Calculated properties

Compound & Space group & experiment & Method & Bulk modulus [GPa] \\
\hline
SnGe & No. 216 & - & GFN1-xTB (tight binding) & 65 \\
ScInGe2O7 & No. 5 & - & DFT-PBE & 134 \\
AlInGa6Sb6As2 & No. 44 & - & PET-MAD-S 1.6 (machine-learned potential) & 50 \\
CoRhAgCu & P1 & - & MACE-MPA-0 (machine-learned potential) & 140 \\
CdHgZnTe3 & No. 44 & - & PET-OMat-S (machine-learned potential) & 36 \\
Al4PSbAs2 & No. 6 & - & PBE+D3(BJ) & 70 \\
TiNbN2 & No. 187 & - & DFT-PBEsol & 304 \\
ScInO3 & No. 148 & - & SevenNet-l3i5 (machine-learned potential) & 160 \\
Tl2ZnGeSe4 & No. 121 & - & PET-OMAD-S (machine-learned potential) & 31 \\
SnGeSi6O16 & No. 12 & - & rigid-ion Morse (force field) & 293 \\
MgCdZn4O6 & No. 8 & - & MACE-MPA-0 (machine-learned potential) & 116 \\
In4Ga2Al3Sb3As6 & No. 8 & - & PET-OMAD-S (machine-learned potential) & 53 \\
CaMgSi & F-43m & - & DFT (LDA) & 48 \\
Ti3Co4Al5 & No. 6 & - & SevenNet-0 (machine-learned potential) & 138 \\
NaBiZrTiO6 & Cm & - & MACE-MPA-0 (machine-learned potential) & 56 \\
Ti6TaNbSi8 & No. 65 & - & PET-OMAD-S (machine-learned potential) & 141 \\
Si3GeSn2 & No. 44 & - & PET-OMat-S (machine-learned potential) & 58 \\
IrPtRh4Co6 & No. 1 & - & PET-OMat-S (machine-learned potential) & 157 \\
WRuO4 & No. 65 & - & DFT-PBE & 250 \\
zinc-blende mercuric selenide & No. 216 & bulk modulus = 50 GPa (zincblende) & Stillinger-Weber (force field) & 52 \\
ZnHfO3 & No. 161 & - & DFT-PBEsol & 189 \\
SrCaPt3O8 & R3m & - & SevenNet-0 (machine-learned potential) & 123 \\
CsKAg4Cl4IBr & No. 6 & - & DFT-PBEsol & 10 \\
Pb3GeSi8 & Cm & - & MACE-MPA-0 (machine-learned potential) & 61 \\
OsPtO4 & No. 65 & - & MACE-MPA-0 (machine-learned potential) & 194 \\
TiWAl6 & No. 12 & - & MACE-MPA-0 (machine-learned potential) & 148 \\
AlIn7P6As2 & No. 5 & - & DFT-PBE & 59 \\
B1 lithium chloride & - & bulk modulus = 29.8 GPa (rocksalt, 298 K, isothermal, from compiled compressibilities) & DFT-PBE & 34 \\
InAlSbAs & No. 156 & - & PET-OMat-S+D3(BJ) (machine-learned potential) & 53 \\
Mg6Te5Se & No. 157 & - & PET-OMat-S (machine-learned potential) & 37 \\
Na3LiH4 & No. 221 & - & r2SCAN+D4 & 26 \\
CoCuAl & No. 156 & - & MACE-MPA-0 (machine-learned potential) & 137 \\